{"compound": "Co2Pt", "space_group": "C2/m", "system": "(100) surface, 15.4 Å film", "method": "PET-OMat-S (machine-learned potential)", "γ_surf [J/m2]": 2.18}
{"compound": "CaLaCuTe3(010) surface", "space_group": "P2_1/m, No. 11", "system": "6.4 Å thick", "method": "DFT (PBEsol)", "γ_surf [J/m2]": 0.69}
{"compound": "Ti2ZnGe3(110) surface", "space_group": "Amm2, No. 38", "system": "7.7 Å thick", "method": "HSE06 hybrid DFT", "remark": "doubtful: it includes the strain energy of another functional's geometry", "γ_surf [J/m2]": 1.28}
{"compound": "Nb4VIr5(110) surface", "space_group": "P4/mmm, No. 123", "system": "8.0 Å thick", "method": "r2SCAN+SOC", "γ_surf [J/m2]": 2.99}
{"compound": "TiNiGeSi(100) surface", "space_group": "Pmn2_1, No. 31", "system": "5.8 Å thick", "method": "vdW-DF-cx", "remark": "doubtful: it includes the strain energy of another functional's geometry", "γ_surf [J/m2]": 1.58}
{"compound": "magnesium sulphate(100) surface", "space_group": "I4_1/amd, No. 141", "system": "9.9 Å thick", "method": "DFT-LDA", "remark": "doubtful: it includes the strain energy of another functional's geometry", "γ_surf [J/m2]": 0.55}
{"compound": "SrCaAuZn(010) surface", "space_group": "Amm2, No. 38", "system": "4.3 Å thick", "method": "r2SCAN meta-GGA", "γ_surf [J/m2]": 0.63}
{"compound": "NbNiB2(001) surface", "space_group": "Pnma, No. 62", "system": "8.1 Å thick", "method": "HSE06 hybrid DFT", "remark": "doubtful: it includes the strain energy of another functional's geometry", "γ_surf [J/m2]": 3.19}
{"compound": "GaAl4P2As3", "space_group": "I-4m2", "system": "(100) surface, 4.0 Å film", "method": "DFT (PBEsol)", "γ_surf [J/m2]": 0.70}
{"compound": "Nb5V", "space_group": "C2/m", "system": "(010) surface, 6.8 Å film", "method": "DFT (PBEsol)", "γ_surf [J/m2]": 2.28}
{"compound": "In2Ga2BAs5(100) surface", "space_group": "I-4m2, No. 119", "system": "7.9 Å thick", "method": "DFT-LDA", "remark": "doubtful: it includes the strain energy of another functional's geometry", "γ_surf [J/m2]": 0.66}
{"compound": "Sc3RhGa3Si2(10-10) surface", "space_group": "P-62m, No. 189", "system": "5.7 Å thick", "method": "DFT (PBEsol)", "γ_surf [J/m2]": 1.55}